First-principles data

When YTaOs4 in No. 216 is calculated with PBE, the G is 80 GPa and the modulus of elasticity is 216 GPa. When orthorhombic silicon(IV) sulfide is calculated with HSE06+D3, the computed energy gap is 3.8 eV. We ran r2SCAN on Fe2CuBe3 in No. 194 and found that its magnetization M is 0.8 μ_B/atom. When CePt2Si2 in No. 129 is calculated with r2SCAN, the E_form is -1.2 eV atom⁻¹. When Lu(OH)Cl2 in No. 11 is calculated with r2SCAN, the high-frequency dielectric constant ε∞ is 3.26. When Cs2Cr3ThO12 in No. 155 is calculated with PBEsol, the magnetization M is 0.0 μ_B/atom. We ran r2SCAN on BaNiC2 in No. 119 and found that its average volume per atom is 21 Å³/atom. When YNi in No. 141 is calculated with r2SCAN, the bulk elastic modulus is 80 GPa.